Computed values

compound	case	theory	remark	log10(r$_{net}$ / s⁻¹) per site at 150 °C, competing reactions neglected	log10(r$_{net}$ / s⁻¹) per site at 250 °C, competing reactions neglected	log10(r$_{net}$ / s⁻¹) per site at 350 °C, competing reactions neglected
methylated amorphous SiO2 (a model of SiOCH), with 2.8 Si-CH3 and 1.4 OH per nm²	reaction O-[C5H15N2Si]* + Ru(EtCp)2 → O-Ru(EtCp)* + [C5H15N2Si]EtCp (Ru(EtCp)2 = bis(ethylcyclopentadienyl)ruthenium) at a full inhibitor layer of tris(dimethylamino)(methyl)silane (bound by SiMe(NMe2)3 + H* → SiC5H15N2* + C2H7N; 0.7 per nm²), 1.45 nm² cell, gas at 10 Pa	transition-state theory on r²SCAN+rVV10	not checked against measurements; from a constrained structure, not a true saddle; one patch of a glass that a learned potential made; the final products' energy is unknown; the slab may have a lower form; with estimated vibrations	-43.0	-35.0	-29.6
amorphous Si3N4 with 4.3 NH2 and 4.3 NH per nm²	reaction N-H* + HfCl4 → N-HfCl3* + HCl at a full inhibitor layer of acetylacetone (enol) (bound by Hacac + NH2* → C5H7O2* + NH3; 3.4 per nm²), 1.16 nm² cell, gas at 10 Pa	transition-state theory on optB88-vdW//r²SCAN+rVV10	not checked against measurements; an unconfirmed saddle; its edge-sharing tetrahedra may be unusually reactive; one patch of a glass that a learned potential made; the slab has a lower form; with estimated vibrations	-23.3	-17.2	-14.6